Simulation summary

Formula	Symmetry	Case	Functional	Result
tetragonal cadmium metaborate (CdB2O4)	No. 87	uniaxial [001] strain of -3.6%, laterally clamped	hybrid DFT (HSE06)	mean distance to the nearest neighbour 1.572 Å; shortest distance from B to its first shell of neighbours 1.463 Å; longest distance from B to its first shell of neighbours 1.463 Å
rhombohedral In3GaSe4	No. 160	+2% biaxial strain in (0001), no Poisson relaxation	HSE06+D3	mean distance to the nearest neighbour 2.617 Å; shortest distance from In to its first shell of neighbours 2.633 Å; longest distance from In to its first shell of neighbours 2.792 Å